Simulation summary

formula & case & theory & remark & result \\
\hline
HfO$_{2}$:Sn (polar orthorhombic, Pca2_1) with Sn on 3.12% of cation sites and 3.12% of O sites vacant, the vacancies uncompensated & 0 GPa, Hf$_{31}$SnO$_{62}$ quasirandom supercell, single configuration, single domain, 1-axis on the long axis, 3-axis on the polarization vector as defined from cubic fluorite & r2SCAN+rVV10 & not checked against measurements & e33 -1.30 C m⁻²; e31 -1.65 C m⁻²; e32 -1.58 C m⁻²; e15 -0.26 C m⁻²; e24 0.57 C m⁻² \\
w-AlN with 12.5% of the cation sites occupied by Mg and 12.5% by Hf (dopants in fully substituted c-axis columns) & no applied stress or strain, Al$_{36}$Mg$_{6}$Hf$_{6}$N$_{48}$ cell, mono-domain & DFT-r2SCAN & not checked against measurements & e33 1.99 C m⁻²; e31 -0.70 C m⁻²; e15 -0.26 C m⁻²; effective e$_{31}$ of a clamped film -1.48 C m⁻² \\
polar orthorhombic (Pca21) ZrO$_{2}$ with Ge on 6.25% of the cation sites & coherently strained (001) film, +1% biaxial, disorder represented by one Zr$_{30}$Ge$_{2}$O$_{64}$ quasirandom cell, single ferroelectric domain, 1-axis long, 3-axis parallel to the fluorite-referenced polarization & DFT-r2SCAN & not checked against measurements & e33 -1.97 C m⁻²; e31 -2.83 C m⁻²; e32 -1.98 C m⁻²; e15 -0.52 C m⁻²; e24 0.88 C m⁻² \\
polar orthorhombic (Pca21) HfO2 with La on 6.25% of the cation sites, Ce on 3.12% of the cation sites and compensating vacancies on 1.56% of the O sites & stress-free, one quasi-random Hf29La2CeO63 cell, single domain, axis 1 the long one and 3 along the polarization as counted from fluorite & DFT-r2SCAN & not checked against measurements & e33 -1.39 C m⁻²; e31 -1.69 C m⁻²; e32 -1.41 C m⁻²; e15 -0.30 C m⁻²; e24 0.58 C m⁻² \\